Calculations on NiHgF3 (Pm-3m) with DFT (PBEsol) yield a density of 8.200 g/cm³, a mean distance to the nearest neighbour of 2.166 Å, a lattice constant a of 4.001 Å and a mean distance from the Ni site to its 6 nearest neighbours of 2.000 Å.